in-layer sulfur interstitial in freestanding single-layer 2H-WS2 biaxially stretched by 2%
functional: dielectric-dependent range-separated hybrid r2SCAN
remark: the same atoms are lower as another defect; such values missed their lab check
E(+/0) - E_VBM: 0.61 eV
E_CBM - E(+/0): 1.81 eV
CTL (+1/0) w.r.t. vacuum: -5.71 eV

dissociation of adsorbed CH3CH2C(O)CCHCHCH into adsorbed CH3CH2C(O)CCHCHC and H on Co(0001)
functional: RPBE//rev-vdW-DF2
remark: not checked against measurements
Δ_rE for separately adsorbed species: -0.06 eV

a-HfO2 between two TiN(001) contacts (5.2 extra O/nm²), interstitial Cl (2.3 Å into the amorphous HfO2 from the electrode's outer plane; nearest its centre are Cl at 0.0 Å, Ti at 2.4 Å and Hf at 2.6 Å) in a stack
functional: PBEsol on r2SCAN geometries
remark: atoms' shifts narrowly missed their lab check; one small model of the interface; the stack has a lower, rebuilt form; includes a wider rearrangement of the stack
initial-state Ti 2p binding energy shift due to the defect, for a single atom 2.4 Å from the defect centre: 0.17 eV
initial-state Hf 4f binding energy shift due to the defect, for a single atom 2.6 Å from the defect centre: -0.43 eV
defect-induced chemical shift of the oxygen 1s binding energy (initial state, one atom, 3rd highest value among 3 environments at 3.0 Å from the defect centre): -0.49 eV
defect-induced O 1s BE shift without final-state effects (one atom 3.0 Å from the defect center, 2nd highest signed value of the 3 site types there): 0.00 eV
defect-induced O 1s core-level binding energy shift (initial-state approximation, single atom at 3.0 Å from the defect centre, highest-valued of 3 groups there): 0.09 eV
initial-state O 1s core-electron binding energy shift (ΔCEBE) induced by the defect on one atom lying 3.1 Å from its centre, the lower in value of 2 classes at that radius: -0.50 eV

Al in Fm-3m, #225, (111) CTB, 2% biaxial tensile strain in the plane
functional: DFT-r2SCAN
remark: not checked against measurements
planar fault energy: 69.8 mJ/m²

low-density amorphous InGaZnO4 (5.53 g/cm³), O atom (bonded to 1 In, 1 Ga and 2 Zn; 2.97 Å from the defect) at an O vacancy (charge 0; the missing O was bonded to 3 In and 1 Zn; nearest metals In at 1.7 Å, Zn at 2.0 Å, In at 2.5 Å, In at 2.9 Å and In at 2.9 Å)
functional: HSE06 on r2SCAN geometries
remark: such values missed their lab check; a learned potential made the glass
nuclear quadrupole coupling constant C_Q of ¹⁷O: -3.52 MHz

amorphous multicomponent oxide with In, Ga and Zn cations in a mole ratio of 2:2:1, O atom (neighbours Ga at 1.85 Å (which has 4 O), Ga at 1.91 Å (5 O), In at 2.27 Å (6 O)), defect-free quenched configuration #5
functional: DFT-r2SCAN
remark: not checked against measurements; a learned potential made the glass
initial-state ΔBE(O 1s) vs. the O mean in the defect-free film: 0.28 eV

freestanding (11-20)-oriented film of wurtzite ZnO (P63mc, 10 cation layers thick), 29 Å² surface cell, 1 HF added to each of the top and bottom faces
functional: PBEsol on r2SCAN+rVV10 geometries
remark: not checked against measurements
surface formation energy (mean of both faces, relative to the crystal and free HF at 0 K): 0.35 J m-2
total energy minus the energies of bulk wurtzite (B4, P63mc) and isolated HF at 0 K: 64.3 meV per cation
average adsorption energy E_ads per HF molecule, referenced to the clean slab (negative if favourable): -1.258 eV

bare Ru(0001), reaction Ru(EtCp)(NC4H4) → Ru(EtCp)* + NC4H4* (Ru(EtCp)(NC4H4) = (ethylcyclopentadienyl)(pyrrolyl)ruthenium) at a full inhibitor layer of acetylacetone (enol) (bound by Hacac → C5H7O2* + ½ H2; 2.5 per nm²), 1.57 nm² cell, gas at 10 Pa
functional: transition-state theory on optB88-vdW//r2SCAN+rVV10
remark: not checked against measurements; an unconfirmed saddle; the inhibitors move aside, over an unknown barrier; the product can fall back, so it assumes a further step that takes 1 s; the top may be a constrained point on the way into the layer; with estimated vibrations
log10(net TOF / s⁻¹) at 150 °C, without competing reactions: -23.2
log10(net TOF / s⁻¹) at 250 °C, without competing reactions: -21.3
log10(net TOF / s⁻¹) at 350 °C, without competing reactions: -20.0